Calculated properties

| crystal | space group | system | method | remark | result |
|---|---|---|---|---|---|
| Ba4SbP | P4/mmm, No. 123 | - | r2SCAN+rVV10 | - | closest Ba–P contact distance 3.33 Å; closest Ba–Sb contact distance 3.53 Å |
| barium magnesium zinc silicide (BaMgZnSi2) | I-4m2, No. 119 | - | r2SCAN | - | real permittivity ε′ at 633 nm 13; imaginary dielectric function ε_2(633 nm) 17 |
| thallium iron bromide (TlFeBr3) | Pnma, No. 62 | - | r2SCAN+U+rVV10 | - | linear pressure coefficient of E_g -98.3 meV/GPa; calculated bandgap volume deformation potential α_V 2.76 eV; calculated hydrostatic deformation potential of the lowest direct gap (dE/d ln V) 3.04 eV; d ln M/d ln V 0.02; B 28.1 GPa |
| yttrium selenide (Y5Se7) | C2/m, No. 12 | - | r2SCAN+rVV10 | - | ρ × λ (worst axis) 295 ×10⁻¹⁶ Ω m² |
| potassium actinium plutonium sulfide (K3AcPu2S6) | C2/m, No. 12 | - | r2SCAN+rVV10 | - | E_f -2.04 eV atom⁻¹ |
| BaCuMnSe3 | P21/m | - | r2SCAN | - | cell volume per atom 24.2 Å3/atom |
| Mg3Ag4Sn2 intermetallic | C2/m, No. 12 | Sn-119 Moessbauer spectrometry | r2SCAN | - | Sn isomer shift δ (vs. CaSnO3 or SnO2) 1.97 mm/s; QS(Sn) -0.93 mm/s; tin electric field gradient (V_zz) 10.9 ×10²¹ V/m²; electric field gradient asymmetry η at the tin nucleus 0.43 |
| BaRhAl9 intermetallic | P63/mmc, No. 194 | - | r2SCAN | - | cell volume per atom 18.9 Å3/atom |
| barium tantalum fluoride (BaTaF7) | P21/c, No. 14 | - | r2SCAN | - | calculated lowest direct bandgap 5.35 eV; calculated band gap including spin-orbit coupling 5.23 eV |
| La2PdCu | Amm2 | - | r2SCAN | - | palladium electric field gradient (V_zz) 7.40 ×10²¹ V/m²; electric field gradient asymmetry η at the palladium nucleus 0.92; Pd quadrupolar coupling constant C_Q (absolute value) 118 MHz; highest zero-field quadrupole resonance frequency of the Pd nuclei 31.7 MHz; copper electric field gradient (V_zz) 2.89 ×10²¹ V/m²; electric field gradient asymmetry η at the copper nucleus 0.87 |
| Y2MnNi4P3 | P-4m2 | - | r2SCAN | metallic, and in good metals electrons carry most of the heat | Pugh ratio (K/G) 2.15; speed of longitudinal sound waves 6.07 km/s; shear-wave speed c_s 3.25 km/s; average elastic wave velocity v_m 3.63 km/s; θ_D 445 K; minimum lattice contribution to the thermal conductivity 1.2 W/mK |
| As2SeS2 | P21/c, No. 14 | - | r2SCAN+rVV10 | - | m_dh* 1.1 mₑ; effective density of states in the valence band at 300 K 2.8e+19 cm⁻³; VB1–VB2 splitting 0.14 eV |
| C8H22I4N2Pb | P21/c, No. 14 | - | HSE06 | - | calculated E_gap 2.83 eV |
| manganese chromium bromide (MnCrBr6) | C2/m, No. 12 | - | r2SCAN+U+rVV10 | - | DOS(E_F) 0.51 per eV per atom |
| cesium thallium iridium oxide (Cs2Tl2IrO4) | C2/m, No. 12 | - | r2SCAN+rVV10 | - | magnetic moment 0.00 μ_B/atom |
| silver indium tin telluride (Ag2InSnTe4) | I-42m, No. 121 | - | r2SCAN+rVV10 | - | spectral reflectance R(λ) at 450 nm 29 %; spectral reflectance R(λ) at 550 nm 27 %; spectral reflectance R(λ) at 633 nm 26 %; spectral reflectance R(λ) at 650 nm 25 % |
| indium tin telluride (In2SnTe2) | C2/m, No. 12 | - | r2SCAN+rVV10 | - | absorptive part of the interband relative permittivity at 0.5 eV 13; absorptive part of the interband relative permittivity at 0.75 eV 18; absorptive part of the interband relative permittivity at 1 eV 31; absorptive part of the interband relative permittivity at 1.25 eV 36; absorptive part of the interband relative permittivity at 1.5 eV 39; absorptive part of the interband relative permittivity at 2 eV 35 |
| calcium vanadium oxide (CaV4O8) | Cm, No. 8 | - | r2SCAN+U | - | C11 58.3 GPa; C12 31.0 GPa; C13 71.3 GPa; C22 261 GPa; C23 75.1 GPa; C33 170 GPa |
| BaCaAg2In2 intermetallic | P-3m1, No. 164 | - | r2SCAN | - | bulk modulus 40 GPa |
| Li3ErY2Te6 | C2/m | - | r2SCAN+rVV10 shifted to the HSE06 gap | - | n(0) 2.75; electronic contribution to the dielectric constant 7.54; index of refraction at 589 nm 3.11; optical anisotropy Δn in the long-wavelength limit 0.122; birefringence Δn at 589 nm 0.239; direct absorption onset at α = 1 μm⁻¹ 2.82 eV |
| strontium platinum gallium silicide (SrPt2GaSi) | P4/nmm, No. 129 | - | r2SCAN | - | 400–700 nm absorption cross section per volume of a sphere in water in the small-particle limit 30 μm²/μm³; 700–1350 nm absorption cross section per volume of a sphere in water in the small-particle limit 5.3 μm²/μm³ |
| cadmium beryllium telluride (CdBe4Te5) | I-4m2, No. 119 | - | r2SCAN + spin-orbit coupling | - | VB spin splitting 1 meV; valence-band spin-splitting strength α_v 0.12 eV Å; spin-splitting energy ΔE (CB) 0.00 meV |
| potassium cerium actinium oxide (K3CeAc3O8) | R-3m, No. 166 | - | r2SCAN | - | E_f -2.94 eV atom⁻¹ |
| Cs6H5Br | C2/m, No. 12 | - | r2SCAN+rVV10 | - | conduction-band effective mass 0.90 mₑ |